r2SCAN+rVV10 gives trigonal TlSbO3 (space group P-31c) an electron effective mass in the ab plane of 2.6 m0 and an electron effective mass along c of 0.97 m0.